Calculated properties

GaN, H–Fe defect pair (H$_{\mathrm{i}}$–Fe$_{\mathrm{Ga}}$), charge 0, spin 2, about Cs symmetry, nucleus: Ga with 4 N at 1.94 to 1.96 Å, 2.93 Å from the atom with the most spin, mean of 2 alike by hybrid DFT (HSE06) (remark: the isotropic part lacks core polarization) → ⁶⁹Ga A-tensor eigenvalue of least magnitude 6.25 MHz, gallium-69 hyperfine parameter along the principal axis of second-strongest coupling 7.48 MHz, ⁶⁹Ga A-tensor eigenvalue of largest magnitude 9.38 MHz